First-principles data

1. K3CaCe2S6 (space group C2/m): r2SCAN+rVV10 EFG tensor eigenvalue Vzz for Ca 1.04 ×10²¹ V/m², electric field gradient asymmetry η at the calcium nucleus 0.06, Ca quadrupolar coupling magnitude 1.03 MHz, highest Ca NQR frequency 0.220 MHz